First-principles data

formula	system	theory	remark	shortest edge of the pseudocubic cell [Å]	middle edge of the pseudocubic cell [Å]	longest edge of the pseudocubic cell [Å]
antipolar orthorhombic (Pbca) HfO2 with Y on 12.5% of the cation sites and Ta on 12.5% of the cation sites	stress-free, one quasi-random Hf24Y4Ta4O64 cell	r2SCAN meta-GGA	not checked against measurements	5.028	5.087	5.241
ZrO2 with the antipolar Pbca structure	clamped to the polar phase's (001) plane at -3% biaxial strain, in its own lowest orientation	DFT-LDA	not checked against measurements	4.866	5.057	5.255
tetragonal polymorph of HfO2 (P42/nmc)	clamped to the polar phase's (101) plane at +3% biaxial strain, in its own lowest orientation	r²SCAN+rVV10	not checked against measurements; the tetragonal cell is distorted, and is tetragonal only on average	5.038	5.169	5.189
bismuth-doped tetragonal HfO2 (space group P42/nmc) with Bi on 12.5% of its cation sites and compensating vacancies on 3.12% of its O sites	stress-free, one quasi-random Hf28Bi4O62 cell	r²SCAN+rVV10	not checked against measurements; the tetragonal cell is distorted, and is tetragonal only on average	5.109	5.113	5.197